Computed values

Crystal & Symmetry & Theory & Remark & Net magnetic moment [μB/atom] \\
\hline
Ca1 Ge1 Zn1 & P6_3/mmc, no. 194 & r2SCAN & - & 0.00 \\
C2 Sc1 Ta1 & R-3m, no. 166 & r2SCAN & - & 0.00 \\
Al1 Se3 Si1 & P-31m, no. 162 & r2SCAN & - & 0.00 \\
Cd1 Ge2 P4 Zn1 & I-4, no. 82 & r²SCANh & - & 0.00 \\
Pd4 Sn3 Sr2 & Cmce, no. 64 & r2SCAN & - & 0.00 \\
MgSn2O5 & Cc & r2SCAN & - & 0.00 \\
Mg1 Ni9 O10 & P-1, no. 2 & r²SCAN+U & the magnetic order is undecided & 0.10 \\
germanium(IV) sulfide (GeS2) & Ibam, no. 72 & r²SCAN+rVV10 & - & 0.00 \\
Ag3 Ba2 Bi4 Mg1 & P-4m2, no. 115 & r²SCAN+rVV10 & - & 0.00 \\
MgZnSi2As4 & I-4 & r2SCAN & - & 0.00 \\
Fe1 Rh2 Se4 & C2/m, no. 12 & r2SCAN & - & 0.00 \\
Sb2SeS2 & R-3m & HSE06+D3 & - & 0.00 \\
Hg3 S2 Se1 & Cc, no. 9 & HSE06 & - & 0.00 \\
Be2 Mn1 Rh1 & Fm-3m, no. 225 & r2SCAN & - & 0.83 \\
Gd2Ni2O5 & P4/mmm & r²SCAN+U & - & 0.00 \\
Li2 O9 Ti4 & C2/m, no. 12 & HSE06 & - & 0.00 \\
Ag3 Pd6 Sb1 & C2/m, no. 12 & r2SCAN & - & 0.00 \\
K2MnS2 & Ibam & r²SCAN+rVV10 & - & 0.00 \\
CoIn2Ga6 & Fm-3m & r2SCAN & - & 0.00 \\
ditungsten pentoxide (W2O5) & P2/m, no. 10 & r²SCAN+U & - & 0.00 \\
Nb1 S1 Se1 & P-3m1, no. 164 & r²SCAN+rVV10 & the magnetic order is undecided & 0.28 \\
C1 F1 La1 N2 & Cmcm, no. 63 & optB86b-vdW & - & 0.00 \\
Au2 Ir3 & R-3m, no. 166 & r2SCAN & the magnetic order is undecided & 0.08 \\
Pr1 S3 Tl3 & P2_1/m, no. 11 & HSE06 & 4f moments left out & 0.00 \\